PBE gives CdHg5S6 (space group P31m) an alloy formation enthalpy from the P63mc parent compounds CdS and HgS of 2.085 meV per atom. PBE gives Cd2HgS3 (space group Cmc2_1) an alloy formation enthalpy from the P63mc parent compounds CdS and HgS of 2.879 meV per atom.